First-principles data

amorphous Hf92Y8 oxynitride with 6% N | DFT (r2SCAN) (remark: a learned potential made the glass) | static dielectric constant ε0: 20.3
amorphous Zn61Ga26W13 oxide | DFT (r2SCAN) (remark: a learned potential made the glass) | static dielectric constant ε0: 13.4
amorphous B21.2Si12.4Na6.4O59.9 | DFT (r2SCAN) (remark: a learned potential made the glass) | static dielectric constant ε0: 4.46
amorphous Ge47As16Se37 | DFT (r2SCAN) (remark: a learned potential made the glass) | static dielectric constant ε0: 18.6
amorphous (In2O3)0.575(MgO)0.268(SnO2)0.157 | DFT (r2SCAN) (remark: a learned potential made the glass) | static dielectric constant ε0: 14.1
amorphous (HfO2)0.495(ZrO2)0.407(Sc2O3)0.099 | DFT (r2SCAN) (remark: a learned potential made the glass) | static dielectric constant ε0: 24.0
amorphous (GeO2)0.66(BaO)0.216(TiO2)0.093(Bi2O3)0.031 | DFT (r2SCAN) (remark: a learned potential made the glass) | static dielectric constant ε0: 10.3
amorphous (Ga2O3)0.281(SnO2)0.356(ZnO)0.274(Al2O3)0.089 | DFT (r2SCAN) (remark: a learned potential made the glass) | static dielectric constant ε0: 12.7
amorphous Si0.51Sr0.3Al0.19O1.187N0.278 | DFT (r2SCAN) (remark: a learned potential made the glass) | static dielectric constant ε0: 8.57
amorphous (ZnO)0.48(SnO2)0.33(WO3)0.19 | DFT (r2SCAN) (remark: a learned potential made the glass) | static dielectric constant ε0: 15.1
amorphous (SiO2)0.913(Na2O)0.087 | DFT (r2SCAN) (remark: a learned potential made the glass) | static dielectric constant ε0: 4.30
amorphous Si38C35H17O10 at 1.880 g/cm³ | DFT (r2SCAN) (remark: a learned potential made the glass) | static dielectric constant ε0: 6.53
amorphous (In2O3)0.29(GeO2)0.387(SnO2)0.323 | DFT (r2SCAN) (remark: a learned potential made the glass) | static dielectric constant ε0: 13.3
amorphous Sn65Ge22Zn13 oxide | DFT (r2SCAN) (remark: a learned potential made the glass) | static dielectric constant ε0: 13.0
amorphous (ZrO2)0.486(Al2O3)0.176(La2O3)0.176(TiO2)0.162 | DFT (r2SCAN) (remark: a learned potential made the glass) | static dielectric constant ε0: 20.1
amorphous Sb33Te52Se15 | DFT (r2SCAN) (remark: a learned potential made the glass) | static dielectric constant ε0: 41.9